Relaxed structures from a DFT study of the aqueous equilibrium [Mg(C2HO4)(H2O)4]⁺ ⇌ [Mg(C2O4)(H2O)4] + H⁺; ligand, in any protonation state: oxalate

They can include metastable forms and fragments. Learned potentials proposed many of the starting structures.

A dissolved species (2 C, 11 H, 1 Mg and 9 O atoms, charge +1, singlet), relaxed in B3LYP-D4 in a continuum of water:
23
pbc="F F F"
Mg -0.051 -0.3 0.702
O 0.077 2.474 -4.015
C 0.26 1.503 -3.315
O 0.747 0.364 -3.785
C -0.05 1.471 -1.788
O 0.187 0.356 -1.24
O -0.485 2.508 -1.262
O 0.466 -2.194 0.006
O -0.27 -1.026 2.65
O -0.565 1.631 1.282
O 1.95 0.144 1.14
O -2.071 -0.751 0.362
H 0.801 -0.269 -3.035
H 0.87 -2.846 0.6
H 0.932 -2.282 -0.841
H 0.513 -1.237 3.182
H -0.921 -1.716 2.851
H -0.651 2.159 0.446
H -1.372 1.788 1.796
H 2.157 0.773 1.849
H 2.592 -0.577 1.235
H -2.36 -1.675 0.301
H -2.755 -0.297 0.88

A dissolved species (2 C, 9 H, 1 Mg and 8 O atoms, charge +1, singlet), relaxed in B3LYP-D4 in a continuum of water:
20
pbc="F F F"
Mg 0.437 0.154 -0.211
O -0.254 -1.56 0.712
C -1.421 -1.52 1.193
O -2.062 -2.396 1.784
C -2.118 -0.142 0.991
O -1.536 0.765 0.411
O -3.328 -0.012 1.464
O 1.212 0.822 1.603
O -0.345 -0.519 -2.022
O 0.721 2.043 -1.003
O 2.298 -0.577 -0.732
H -3.596 -0.859 1.884
H 1.838 1.563 1.636
H 1.533 0.175 2.251
H -0.463 -1.473 -2.16
H -0.015 -0.169 -2.864
H 1.48 2.219 -1.581
H -0.025 2.526 -1.392
H 2.53 -0.788 -1.65
H 3.112 -0.252 -0.316

A dissolved species (2 C, 11 H, 1 Mg and 9 O atoms, charge +1, singlet), relaxed in B3LYP-D4 in a continuum of water:
23
pbc="F F F"
Mg 0.469 -0.49 -0.504
O -0.084 1.449 0.043
C -0.733 2.128 0.824
O -0.737 3.436 0.744
C -1.619 1.56 1.988
O -1.654 0.313 2.12
O -2.193 2.438 2.658
O 0.8 -0.854 1.531
O 0.075 -0.094 -2.505
O 1.147 -2.404 -0.937
O 2.396 0.254 -0.759
O -1.543 -1.027 -0.295
H 0.966 -1.757 1.843
H 2.518 1.188 -0.992
H 0.964 -2.8 -1.804
H -0.695 -0.484 -2.948
H -1.777 -1.967 -0.289
H 1.04 -3.12 -0.291
H -0.009 -0.546 2
H 3.03 -0.239 -1.304
H -1.824 -0.668 0.578
H 0.786 -0.08 -3.166
H -1.322 3.766 1.467

A dissolved species with 12 outer waters (2 C, 33 H, 1 Mg and 20 O atoms, charge +1, singlet), relaxed in B3LYP-D4 in a continuum of water:
56
pbc="F F F"
Mg 0 0.909 -0.155
O -0.855 -0.827 0.649
C -2.091 -0.823 0.898
O -2.738 -1.699 1.496
C -2.803 0.474 0.379
O -2.094 1.344 -0.125
O -4.084 0.619 0.48
O 0.222 1.538 1.811
O -0.17 0.062 -2.036
O 0.374 2.82 -0.805
O 2.015 0.273 -0.135
H -4.608 -0.14 0.935
H 0.914 2.213 2.022
H 0.304 0.838 2.5
H 0.292 -0.808 -2.13
H -0.04 0.537 -2.89
H 1.324 3.061 -0.794
H -0.003 3.148 -1.663
H 2.233 -0.318 -0.873
H 2.311 -0.209 0.686
O 3.1 2.82 -0.273
H 2.949 1.847 -0.288
H 3.935 2.981 -0.738
O 0.952 -2.89 0.617
H 0.215 -2.239 0.695
H 1.691 -2.434 1.075
O 2.618 -1.151 2.042
H 3.491 -1.169 2.461
H 1.964 -0.911 2.748
O -5.405 -1.275 1.598
H -4.556 -1.724 1.801
H -5.774 -1.008 2.455
O 0.232 -4.683 2.581
H 1.035 -4.928 3.065
H 0.546 -4.117 1.834
O -0.736 3.585 -3.132
H -0.455 2.839 -3.715
H -0.359 4.382 -3.534
O 0.06 1.332 -4.452
H -0.553 0.91 -5.107
H 0.933 1.346 -4.873
O -1.168 -2.546 3.68
H -1.763 -2.337 2.93
H -0.669 -3.342 3.378
O -1.733 0.151 -6.129
H -1.49 -0.76 -6.36
H -1.841 0.598 -6.984
O 1.119 -2.351 -2.099
H 2.044 -2.296 -2.384
H 1.155 -2.607 -1.145
O 2.22 3.346 2.281
H 1.898 4.257 2.349
H 2.644 3.287 1.394
O 0.568 -0.479 3.676
H -0.078 -1.24 3.709
H 0.709 -0.208 4.595

A dissolved species with 12 outer waters (2 C, 35 H, 1 Mg and 21 O atoms, charge +1, singlet), relaxed in B3LYP-D4 in a continuum of water:
59
pbc="F F F"
Mg -0.138 -0.283 0.205
O -0.863 2.557 -4.401
C -0.504 1.578 -3.777
O -0.039 0.504 -4.38
C -0.582 1.526 -2.222
O -0.38 0.399 -1.713
O -0.839 2.595 -1.626
O 0.306 -2.107 -0.733
O 0.12 -1.071 2.135
O -0.574 1.651 0.945
O 1.905 0.276 0.139
O -2.179 -0.78 0.332
H 0.261 -0.238 -3.774
H 0.842 -2.739 -0.209
H 0.685 -2.036 -1.647
H 0.843 -0.693 2.694
H -0.709 -1.029 2.666
H -0.75 2.191 0.137
H -1.353 1.77 1.546
H 2.053 1.045 0.743
H 2.544 -0.407 0.459
H -2.406 -1.61 -0.148
H -2.482 -0.903 1.257
O 2.821 1.398 -2.227
H 2.483 1.014 -1.384
H 3.508 2.026 -1.961
O -4.649 2.124 0.716
H -5.422 2.649 0.972
H -4.256 2.602 -0.058
O 2.333 -0.115 3.423
H 2.943 -0.622 2.838
H 2.548 -0.376 4.331
O -3.491 3.441 -1.386
H -2.561 3.154 -1.515
H -3.925 3.262 -2.234
O 1.923 2.283 2.03
H 0.967 2.227 1.812
H 2.065 1.58 2.699
O 3.518 -1.548 1.381
H 4.42 -1.813 1.147
H 2.97 -2.368 1.382
O -2.408 -0.747 3.1
H -2.611 0.221 3.096
H -2.981 -1.156 3.765
O 1.498 -3.374 1.387
H 1.369 -4.24 1.802
H 0.898 -2.747 1.85
O -2.265 -3.066 -1.197
H -2.447 -3.895 -0.729
H -1.298 -2.917 -1.092
O -2.733 1.885 2.577
H -2.754 2.627 3.199
H -3.49 2.027 1.943
O 1.07 -1.705 -3.295
H 2.033 -1.48 -3.418
H 0.89 -2.435 -3.907
O 3.596 -0.828 -3.566
H 4.254 -1.304 -3.036
H 3.425 0.016 -3.074
